P diffusing interstitially in Co (space group P63/mmc) (FM, minimum diffusivity direction, along [001]) was studied in PBEsol + harmonic transition-state theory on rescaled RPBE geometries and vibrations (remark: not checked against measurements; most of the impurity would be trapped at vacancies, so a measured diffusivity would be lower), where its common logarithm of the diffusion constant in m² s⁻¹ at 100 °C equals -16.5, its common logarithm of the diffusion constant in m² s⁻¹ at 400 °C equals -12.1, its common logarithm of the diffusion constant in m² s⁻¹ at 800 °C equals -10.0, its diffusion E_a (local Arrhenius slope, 400 °C) equals 0.74 eV and its common logarithm of the diffusion frequency factor D₀ in m²/s at 400 °C equals -6.5.